Calculated properties

amorphous In-Ga-Zn oxide (In:Ga:Zn = 1:4:1), O atom (neighbours Ga at 1.87 Å (which has 4 O), Ga at 2.04 Å (6 O), In at 2.08 Å (5 O)), defect-free, quenched sample 2, 1 eV broadening, energy scale calibrated to ZnO's measured peak; r²SCAN with half a core hole (remark: not checked against measurements; a learned potential made the glass); cross section at the 1st of 3 maxima in the O K-edge NEXAFS spectrum 1.38 Mb; absolute height of the 2nd of 3 peaks in the oxygen K-edge absorption spectrum 0.84 Mb; σ_abs at the 3rd of 3 O K-edge peaks 0.53 Mb
a-Ga-Zn-O (cation ratio Ga:Zn = 1:2), O atom (of a hydroxyl; neighbours Zn at 1.93 Å (which has 4 O), Zn at 2.01 Å (4 O); H at 0.970 Å; 0.97 Å from the defect) at interstitial H (charge +1; as a hydroxyl; nearest metals Zn at 2.5 Å, Zn at 2.7 Å, Zn at 2.8 Å, Ga at 2.8 Å and Ga at 3.1 Å), spectrum broadened by 1 eV, photon energies calibrated using the experimental ZnO peak; LAK with a full core hole on r²SCAN geometries (remark: not checked against measurements; a learned potential made the glass; includes a lasting rearrangement of the glass); cross section at the 1st of 2 maxima in the O K-edge NEXAFS spectrum 1.24 Mb; absolute height of the 2nd of 2 peaks in the oxygen K-edge absorption spectrum 0.40 Mb
low-density a-InGaZnO4 model with ρ = 5.53 g·cm⁻³, O atom (neighbours Ga at 1.78 Å (which has 4 O), In at 1.98 Å (4 O); 3.89 Å from the defect) at an O vacancy (charge +2; the missing O was bonded to 3 In and 1 Zn; nearest metals In at 2.2 Å, In at 2.4 Å, In at 2.8 Å, In at 3.3 Å and Zn at 3.5 Å), spectrum broadened by 1 eV, photon energies calibrated using the experimental ZnO peak; LAK with a full core hole on r²SCAN geometries (remark: not checked against measurements; a learned potential made the glass; includes a lasting rearrangement of the glass); cross section at the 1st of 3 maxima in the O K-edge NEXAFS spectrum 0.93 Mb; absolute height of the 2nd of 3 peaks in the oxygen K-edge absorption spectrum 0.73 Mb; σ_abs at the 3rd of 3 O K-edge peaks 0.45 Mb
a-In-Zn-O (cation ratio In:Zn = 5:1), O atom (neighbours In at 2.09 Å (which has 5 O), In at 2.10 Å (6 O), In at 2.13 Å (5 O)), pristine, quenched model 6, 1 eV broadening, energies calibrated against the measured ZnO peak; r²SCAN with half a core hole (remark: not checked against measurements; a learned potential made the glass); cross section at the 1st of 3 maxima in the O K-edge NEXAFS spectrum 1.03 Mb; absolute height of the 2nd of 3 peaks in the oxygen K-edge absorption spectrum 0.74 Mb; σ_abs at the 3rd of 3 O K-edge peaks 0.85 Mb
amorphous oxide with a metal composition of In:Ga:Zn = 1:2:1, O atom (neighbours Ga at 1.85 Å (which has 4 O), Ga at 1.94 Å (5 O), In at 2.20 Å (6 O)), pristine, quenched model 6, 1 eV broadening, energies calibrated against the measured ZnO peak; r²SCAN with half a core hole (remark: not checked against measurements; a learned potential made the glass); cross section at the 1st of 3 maxima in the O K-edge NEXAFS spectrum 1.22 Mb; absolute height of the 2nd of 3 peaks in the oxygen K-edge absorption spectrum 0.84 Mb; σ_abs at the 3rd of 3 O K-edge peaks 0.78 Mb
amorphous oxide with a metal composition of In:Ga:Zn = 3:2:1, O atom (neighbours In at 2.15 Å (which has 6 O), In at 2.19 Å (6 O), In at 2.24 Å (6 O), In at 2.56 Å (6 O)), pristine, quenched model 3, 1 eV broadening, energies calibrated against the measured ZnO peak; LAK with a full core hole on r²SCAN geometries (remark: not checked against measurements; a learned potential made the glass); cross section at the 1st of 2 maxima in the O K-edge NEXAFS spectrum 0.89 Mb; absolute height of the 2nd of 2 peaks in the oxygen K-edge absorption spectrum 0.87 Mb
a-In-Zn-O (cation ratio In:Zn = 1:1), O atom (neighbours Zn at 1.94 Å (which has 4 O), Zn at 1.98 Å (5 O), In at 2.11 Å (5 O), In at 2.21 Å (6 O)), pristine, quenched model 6, 1 eV broadening, energies calibrated against the measured ZnO peak; r²SCAN with half a core hole (remark: not checked against measurements; a learned potential made the glass); cross section at the 1st of 3 maxima in the O K-edge NEXAFS spectrum 1.15 Mb; absolute height of the 2nd of 3 peaks in the oxygen K-edge absorption spectrum 1.07 Mb; σ_abs at the 3rd of 3 O K-edge peaks 0.50 Mb
a-In-Ga-O (cation ratio In:Ga = 2:1), O atom (neighbours In at 2.08 Å (which has 5 O), In at 2.10 Å (6 O), In at 2.24 Å (6 O); 2.49 Å from the defect) at an O vacancy (charge 0; the missing O was bonded to 4 In; nearest metals In at 1.9 Å, In at 2.1 Å, In at 2.2 Å, In at 2.6 Å and In at 3.6 Å), spectrum broadened by 1 eV, photon energies calibrated using the experimental ZnO peak; r²SCAN with a full core hole (remark: not checked against measurements; a learned potential made the glass; it may ionize in a larger cell); cross section at the 1st of 3 maxima in the O K-edge NEXAFS spectrum 1.21 Mb; absolute height of the 2nd of 3 peaks in the oxygen K-edge absorption spectrum 0.60 Mb; σ_abs at the 3rd of 3 O K-edge peaks 0.59 Mb
amorphous In-Ga-Zn oxide (In:Ga:Zn = 3:1:1), O atom (neighbours Ga at 1.88 Å (which has 4 O), Ga at 2.09 Å (5 O), In at 2.15 Å (5 O)), defect-free, quenched sample 6, 1 eV broadening, energy scale calibrated to ZnO's measured peak; r²SCAN with half a core hole (remark: not checked against measurements; a learned potential made the glass); cross section at the 1st of 3 maxima in the O K-edge NEXAFS spectrum 1.13 Mb; absolute height of the 2nd of 3 peaks in the oxygen K-edge absorption spectrum 1.08 Mb; σ_abs at the 3rd of 3 O K-edge peaks 0.47 Mb
amorphous oxide with a metal composition of In:Ga:Zn = 5:1:3, O atom (neighbours Zn at 1.95 Å (which has 4 O), In at 2.10 Å (5 O), In at 2.20 Å (5 O), In at 2.37 Å (6 O); 1.8 Å from the defect) at an O vacancy (charge +2; the missing O was bonded to 2 In and 2 Zn; nearest metals Zn at 1.8 Å, Zn at 2.0 Å, In at 2.4 Å, In at 2.4 Å and Ga at 3.1 Å), spectrum broadened by 1 eV, photon energies calibrated using the experimental ZnO peak; r²SCAN with half a core hole (remark: not checked against measurements; a learned potential made the glass; includes a lasting rearrangement of the glass); cross section at the 1st of 3 maxima in the O K-edge NEXAFS spectrum 0.97 Mb; absolute height of the 2nd of 3 peaks in the oxygen K-edge absorption spectrum 1.12 Mb; σ_abs at the 3rd of 3 O K-edge peaks 0.48 Mb
a-Ga-Zn-O (cation ratio Ga:Zn = 5:1), O atom (neighbours Ga at 1.83 Å (which has 4 O), Ga at 1.88 Å (5 O), Zn at 2.04 Å (5 O), Ga at 2.13 Å (5 O)), pristine, quenched model 6, 1 eV broadening, energies calibrated against the measured ZnO peak; r²SCAN with a full core hole (remark: not checked against measurements; a learned potential made the glass); cross section at the 1st of 2 maxima in the O K-edge NEXAFS spectrum 1.34 Mb; absolute height of the 2nd of 2 peaks in the oxygen K-edge absorption spectrum 0.82 Mb
amorphous oxide with a metal composition of In:Ga:Zn = 1:3:2, O atom (neighbours Ga at 1.93 Å (which has 4 O), Zn at 2.02 Å (4 O), Zn at 2.02 Å (4 O), In at 2.11 Å (4 O); 3.98 Å from the defect) at an O vacancy (charge 0; the missing O was bonded to 1 In, 2 Ga and 1 Zn; nearest metals In at 1.6 Å, Ga at 2.0 Å, Zn at 2.1 Å, Ga at 2.2 Å and Zn at 3.6 Å), spectrum broadened by 1 eV, photon energies calibrated using the experimental ZnO peak; r²SCAN with half a core hole (remark: not checked against measurements; a learned potential made the glass); cross section at the 1st of 3 maxima in the O K-edge NEXAFS spectrum 1.18 Mb; absolute height of the 2nd of 3 peaks in the oxygen K-edge absorption spectrum 0.96 Mb; σ_abs at the 3rd of 3 O K-edge peaks 0.68 Mb
a-In-Zn-O (cation ratio In:Zn = 1:5), O atom (neighbours Zn at 1.96 Å (which has 4 O), Zn at 1.97 Å (4 O), In at 2.18 Å (6 O), Zn at 2.35 Å (5 O)), pristine, quenched model 6, 1 eV broadening, energies calibrated against the measured ZnO peak; r²SCAN with a full core hole (remark: not checked against measurements; a learned potential made the glass); cross section at the 1st of 3 maxima in the O K-edge NEXAFS spectrum 0.92 Mb; absolute height of the 2nd of 3 peaks in the oxygen K-edge absorption spectrum 0.97 Mb; σ_abs at the 3rd of 3 O K-edge peaks 0.53 Mb
amorphous In-Ga-Zn oxide (In:Ga:Zn = 3:1:2), O atom (neighbours Zn at 1.95 Å (which has 4 O), Zn at 2.07 Å (4 O), In at 2.18 Å (5 O), In at 2.22 Å (5 O)), defect-free, quenched sample 6, 1 eV broadening, energy scale calibrated to ZnO's measured peak; LAK with a full core hole on r²SCAN geometries (remark: not checked against measurements; a learned potential made the glass); cross section at the 1st of 3 maxima in the O K-edge NEXAFS spectrum 0.92 Mb; absolute height of the 2nd of 3 peaks in the oxygen K-edge absorption spectrum 0.72 Mb; σ_abs at the 3rd of 3 O K-edge peaks 0.41 Mb
a-Ga-Zn-O (cation ratio Ga:Zn = 2:1), O atom (neighbours Ga at 1.81 Å (which has 4 O), Ga at 1.83 Å (4 O), Zn at 2.04 Å (5 O)), pristine, quenched model 7, 1 eV broadening, energies calibrated against the measured ZnO peak; LAK with a full core hole on r²SCAN geometries (remark: not checked against measurements; a learned potential made the glass); cross section at the 1st of 3 maxima in the O K-edge NEXAFS spectrum 0.97 Mb; absolute height of the 2nd of 3 peaks in the oxygen K-edge absorption spectrum 0.92 Mb; σ_abs at the 3rd of 3 O K-edge peaks 0.37 Mb
a-Ga-Zn-O (cation ratio Ga:Zn = 1:5), O atom (neighbours Zn at 1.94 Å (which has 4 O), Zn at 1.96 Å (4 O), Zn at 1.97 Å (4 O), Zn at 1.99 Å (4 O)), pristine, quenched model 7, 1 eV broadening, energies calibrated against the measured ZnO peak; r²SCAN with half a core hole (remark: not checked against measurements; a learned potential made the glass); cross section at the 1st of 3 maxima in the O K-edge NEXAFS spectrum 1.43 Mb; absolute height of the 2nd of 3 peaks in the oxygen K-edge absorption spectrum 0.96 Mb; σ_abs at the 3rd of 3 O K-edge peaks 0.64 Mb